Calculations on W5Ta2 [R-3m] with MACE-MPA-0 (machine-learned potential) yield an incompressibility of 338 GPa.
Calculations on CsHS [I4/m] with HSE06 yield a calculated widest band gap in the vicinity of the Fermi level of 4.610 eV and a calculated gap between the highest occupied and lowest unoccupied levels of 4.610 eV.
With r2SCAN, we obtain for LuAlH5F [I4mm] (remark: doubtful: the cell and its end members may not have kept one structure) a mixing energy relative to LuAlF6 and LuAlH6 in the Fm-3m structure of 4.215 meV/atom.
With r2SCAN, we obtain for a neutral nitrogen self-interstitial in W3VCN3 [P3m1] (32-atom supercell, referenced to the pure elements) a defect formation enthalpy ΔHf of 3.4 eV.
Calculations on ordered MoS0.5Te0.25Se1.25 [Pm] with SCAN+rVV10 yield a formation energy of -0.7 eV/atom.
Calculations on the (110) facet of CoRh4 [I4/m] (thickness t = 4.2 Å) with r2SCAN yield an average DOS within approximately ±0.2 eV of the Fermi level of 0.978 states/eV per atom, a spin polarization near the Fermi level of -37.77 % and a highest spin magnetic moment among all atomic sites of 2.317 μB.
With r2SCAN, we obtain for the (111) facet of L12 Pd3V (thickness t = 4.4 Å) a vacuum work function of 4.8 eV.
Calculations on AlGa2NP2 [I-4m2] with HSE06 yield an atomic volume of 17 Å3/atom.
With r2SCAN, we obtain for a neutral Al vacancy (site 2 of 2) in BeAl2Te4 [I-4] (35-atom cell) a M_tot per cell of 1 μB and a highest spin magnetic moment among all atomic sites of 0.116 μB.
With r2SCAN, we obtain for a substitutional antimony impurity (14-fold site) in delta-Cr (1 out of 32) an average DOS within approximately ±0.4 eV of the Fermi level of 0.758 states/eV per atom.
With PBEsol, we obtain for the (10-11) surface of Sc4IrCo2 [R-3m] (11.2 Å film) a vacuum work function of 2.9 eV.
With HSE06, we obtain for a neutral N-on-C antisite in Ti2Nb2CN3 [P4/mmm] (32-atom cell) an average DOS within approximately ±0.4 eV of the Fermi level of 0.362 states/eV per atom.
With HSE06, we obtain for Sn2In4Ag2Au3Cu [Fmm2] an atomic volume of 23 Å3/atom.
With HSE12, we obtain for an ultrathin sheet of SnZrHfS6 [R3] (N = 2 layers) a valence band maximum below the vacuum level of 7.5 eV.
With PBEsol, we obtain for a chlorine-for-sulfur substitution in Cu3BaS3 [R-3] (1 out of 12) (remark: doubtful: the average over energy may be far from the value at the Fermi level itself, and can even change the other way) an average DOS within approximately ±0.4 eV of the Fermi level of 0.492 states/eV per atom.
Calculations on InTlCl6 [C2] with HSE06+D3 yield a polycrystalline shear modulus in the Voigt-Reuss-Hill approximation of 5.51 GPa, a Hill-averaged Young's modulus of 13.73 GPa, a mixing energy relative to InCl3 and TlCl3 in the C2/m structure of 0.553 meV/atom and a ν (Hill average) of 0.247.
With PBEsol, we obtain for the (010) facet of TiAl2SrO6 [C2/c] (thickness t = 11.0 Å) a valence band maximum below the vacuum level of 6.5 eV.
Calculations on a sulfur-for-bromine substitution (site 1 of 3) in C6NH6Br3 [P2_1/m] (1 out of 6) with r2SCAN+D3(BJ) yield a calculated widest band gap in the vicinity of the Fermi level of 2.410 eV and a calculated gap between the highest occupied and lowest unoccupied levels of 0.975 eV.
With r2SCAN, we obtain for CuPt4 [I4/m] an average DOS within approximately ±0.2 eV of the Fermi level of 1.175 states/eV per atom.
Calculations on Al2SSe2 [Imm2] with r2SCAN yield an atomic volume of 24 Å3/atom.
Calculations on LuScTa2O8 [P2] with HSE06 (remark: doubtful: it includes the strain energy of another functional's geometry) yield a mixing energy relative to ScTaO4 and LuTaO4 in the P2/c structure of 6.955 meV/atom.
Calculations on the (100) facet of Ni2La3N3P2 [I4/mmm] (thickness t = 7.5 Å) with r2SCAN+rVV10 yield a specific surface energy of 1.7 J/m^2.
With r2SCAN, we obtain for AuAg3Ca2Ge2S8 [P2] a formation energy of -0.8 eV/atom.
With PBEsol, we obtain for Y substituting for U in UAsSb [P4/nmm] (1 in 8) a unit cell dimension a of 4.088 angstrom, a unit cell dimension c of 8.216 angstrom, a ⟨dNN⟩ (dopant site, 9-fold coordination) of 3.070 angstrom and a volumetric strain based on volume per atom of 0.452 %.